Simulation summary

monoclinic zirconium dioxide (P2₁/c), Ti–O defect pair (Ti(Zr)–Oᵢ), charge -1, spin 1/2, about C1 symmetry, nucleus: Zr with 8 O at 2.07 to 2.35 Å, 2.13 Å from the atom with the most spin | r²SCAN on HSE06 geometries (remark: this charge is never the stable one) | ⁹¹Zr quadrupole coupling constant CQ 24.9 MHz | Voronoi spin population of the atom -0.016 electrons
ordered Hf₀.₅Zr₀.₅O₂ (Pc), N–Sc defect pair (NO–ScHf), polar orthorhombic phase, Hf and Zr in alternate (001) planes, charge +1, spin 1/2, on the O site with 2 Hf and 1 Zr at a mean 2.11 Å, about C1 symmetry, nucleus: Zr with 7 O at 2.04 to 2.44 Å, 3.25 Å from the atom with the most spin | PBEsol on HSE06 geometries | ⁹¹Zr quadrupole coupling constant CQ -57.3 MHz | Voronoi spin population of the atom 0.011 electrons